Simulation summary

1. Heusler FeCo2Ge, substitutional Ni impurity at the Fe site, 12.5% Ni substitution: r2SCAN N(E) within ~0.4 eV of EF 0.341 states/eV per atom, spin polarization near EF -12.10 %, total spin magnetic moment of the cell 45.44 Bohr magnetons, maximum site-projected spin moment 3.130 Bohr magnetons
2. MgScHf in P4/nmm, (100) surface, 7.9 Å film: BEEF-vdW work function 3.44 eV
3. La3InO3 in C2/m, neutral La vacancy (site 1 of 3), cell size N_atoms = 28: vdW-DF (remark: doubtful) N(E) within ~0.4 eV of EF 0.398 states/eV per atom
4. Cd2SnS2Se(11-20) in P3m1, 4.0 Å thick layer: WC calculated electronic band gap 2.12 eV
5. CoSb2O3Br2, two-dimensional structure: rev-vdW-DF2 (remark: not the ground state) ionisation energy 5.44 eV
6. K2MnH6 in Fm-3m, (110) surface, 5.7 Å film: HSE06 conduction band minimum below the vacuum level 1.76 eV
7. HfNbTi2O8 in Pmm2, neutral O vacancy (site 6 of 8), 24-atom supercell, elemental reference states: HSE06 (remark: doubtful: it includes the strain energy of another functional's geometry) defect formation enthalpy ΔHf 5.87 eV
8. La3Pt4Ge2Si2 in Immm, neutral Pt vacancy (4-fold site), 33-atom supercell, elemental reference states: PET-OMat-S (machine-learned potential) defect formation enthalpy ΔHf 1.95 eV
9. Pt5Zn3 in Cmmm: PBEsol N(E) within ~0.4 eV of EF 0.508 states/eV per atom, Hill-averaged shear modulus GH 75.94 GPa, Young's modulus (Voigt–Reuss–Hill average) 204.6 GPa, Hill-averaged Poisson ratio 0.347
10. PdNiCu4, (110) film, about 9 Å thick: vdW-DF N(E) within ~0.2 eV of EF 0.489 states/eV per atom
11. BeHgS2(100) in Pmn2_1, 5.5 Å thick layer: HSE06 surface energy σ 0.29 J/m^2
12. MoB in Pnma: RPA@r²SCAN heat of formation -0.47 eV atom⁻¹ [experimental value: MoB (phase not stated): formation enthalpy = -21 kcal/mol (298 K)]
13. Ba2SeH2 in P-3m1, (10-11) surface, 6.9 Å film: PBEsol ionisation energy 3.54 eV
14. ordered FeSbSe0.75S0.25 in P1: MS-PBEl (remark: doubtful: it includes the strain energy of another functional's geometry) alloy formation enthalpy from the P21/c parent compounds FeSbSe and FeSbS 6.372 meV/atom
15. Cs5HBr4 in Fmmm, S substituting for Br (site 2 of 2), 1 in 12: vdW-DF (remark: doubtful: the moment doesn't fit the electron count, so bands are partly filled on this k-mesh) calculated widest gap in the density of states around EF 3.002 eV, calculated energy gap between occupied and unoccupied states 0.000 eV
16. Sc5HfN4, (100)-cut slab, thickness t ≈ 13 Å (ordered-cell indices), Bi substitution at the outermost Sc sites: OFR2 work function 3.80 eV
17. Sr3PtSn3 in P-1, substitutional Ge impurity at the Sn site (next to 1 Pt and 1 Sn), 1 out of 12: optB88-vdW (remark: doubtful: it includes the strain energy of another functional's geometry) energy of substitution 0.08 eV
18. In2Sb4Te9 in Cm, two-dimensional structure, thickness of 2 layers: vdW-DF (remark: doubtful) ionisation energy 5.05 eV
19. Sc5SbSe4(100) in Immm, 11.0 Å thick layer: r2SCAN mean nearest-neighbour distance 2.726 Å, slab thickness d between the centres of the outermost atoms 9.254 Å, shortest nearest-neighbor distance 2.655 Å
20. LaGaSe2 in Pmn2_1: PBEsol calculated widest gap in the density of states around EF 1.532 eV, calculated energy gap between occupied and unoccupied states 1.532 eV
21. Ca2ZrPd9 in P4/mmm, neutral antisite Zr on the Ca sublattice, cell size N_atoms = 24: HSE06 N(E) within ~0.4 eV of EF 0.284 states/eV per atom
22. Mg3Sc4Rh(110) in P4/mmm, 11.5 Å thick layer: HSE06 calculated electronic band gap 0.00 eV
23. ordered In0.25Ga0.75P0.75Sb0.25 in Pm, substitutional Si impurity at the In site, 1 out of 4: HSE06 (remark: doubtful: it includes the strain energy of another functional's geometry) energy of substitution 1.07 eV
24. Hf2PtS3Se3, two-dimensional structure: PBEsol conduction band minimum below the vacuum level 4.74 eV